Simulation summary

At the HSE06 level, Rb substituting for Cs in CsAgCl3 (I4/mmm) (1 in 6) shows a density of states N(E) averaged over approximately EF ± 0.4 eV of 0.060 states/eV per atom. At the PBEsol level, TiWMo₂Co₁₂ (P6̄m2) shows a density of states N(E) averaged over approximately EF ± 0.4 eV of 0.941 states/eV per atom. According to LDA, ruthenium substituting for rhodium (Ru_Rh) in Sc₃Rh₂In₃ (P6̄2m) (1 of 6 replaced) has a density of states N(E) averaged over approximately EF ± 0.4 eV of 0.652 states/eV per atom. At the PBEsol+SOC level, nickel substituting for rhodium (Ni_Rh) in SrRh₂O₆ (P3̄1m) (1 of 6 replaced) shows a density of states N(E) averaged over approximately EF ± 0.4 eV of 0.681 states/eV per atom, a total magnetization of the cell of 3.151 Bohr magnetons, a largest on-site spin moment of 0.473 Bohr magnetons and a max. abs. orbital moment on a single atom of 0.013 Bohr magnetons.